Computed values

With PBEsol + transition-state theory with r2SCAN vibrations, we obtain for orthorhombic Al₆Re (Cmcm, #63) (0.2 at.% Al-rich) (remark: the same calculation in r2SCAN missed its lab check on diffusion in compounds; a lower path may exist; may depend on the cell's size) an activation energy for net-transport (non-tracer) diffusion of whole formula units along the c axis at 300 °C of 3.82 eV, a log10[D_f.u. (cm² s⁻¹)] for net mass transport, not tracer diffusion, at 100 °C, ∥ c of -53.4, a log10[D_f.u. (cm² s⁻¹)] for net mass transport, not tracer diffusion, at 300 °C, ∥ c of -35.3 and a log10[D_f.u. (cm² s⁻¹)] for net mass transport, not tracer diffusion, at 400 °C, ∥ c of -30.3.